According to r2SCAN, the recoil ejection of NH2 from the surface of rearranged form of α-cristobalite SiO2(101) with NH2 (NH2 with 1 N-Si bond to the surface given a translational kick straight out along the normal, its N starting 0.89 Å under the highest atom, in a 1.63 nm² cell at 0 K) has a length of its N-Si bond to the surface (before the kick) of 1.70 Å, a mean N-H bond length within the group (before the kick) of 1.02 Å, a total Bader charge of the group (before the kick) of -0.76 e, a Bader charge of the kicked N (before the kick) of -1.68 e and a mean Bader charge of the Si bonded to it (before the kick) of 3.20 e.